At the r²SCAN level, Ca3Ni2P3 (space group #63) shows a bulk elastic modulus of 80 GPa.
According to r²SCAN, Ti4GaSn (space group #187) has a bulk elastic modulus of 120 GPa.
At the r²SCAN level, Mn3Al5 (space group Cmmm) shows a bulk elastic modulus of 99 GPa.
According to r²SCAN+rVV10, C14H8Ag2N8 (space group P-1) has a bulk elastic modulus of 23 GPa.
At the r²SCAN level, MgNiIrIn (space group F-43m) shows a bulk elastic modulus of 144 GPa.
At the r²SCAN level, Cu2MgO4 (space group #88) shows a bulk elastic modulus of 144 GPa.
At the r²SCAN level, Zn2GaAl4 (space group #166) shows a bulk elastic modulus of 86 GPa.
According to r²SCAN, Sc2AgGe2 (space group #127) has a bulk elastic modulus of 97 GPa.
At the r²SCAN level, Pt2InAl (space group P63/mmc) shows a bulk elastic modulus of 161 GPa.
At the r²SCAN level, Ca2SnS4 (space group #55) shows a bulk elastic modulus of 61 GPa.
At the r²SCAN+U level, Sr16Ti12O39 (space group #1) shows a bulk elastic modulus of 148 GPa.
At the r²SCAN+rVV10 level, Ba6IrN (space group C2/m) shows a bulk elastic modulus of 15 GPa.
According to r²SCAN, Zr2TiIr3 (space group Immm) has a bulk elastic modulus of 211 GPa.
At the r²SCAN level, Ba2GaSn6 (space group #225) shows a bulk elastic modulus of 30 GPa.
At the r²SCAN+U level, BiMgFe2O6 (space group #146) shows a bulk elastic modulus of 160 GPa.
According to r²SCAN, Ca2PtCu2 (space group #71) has a bulk elastic modulus of 71 GPa.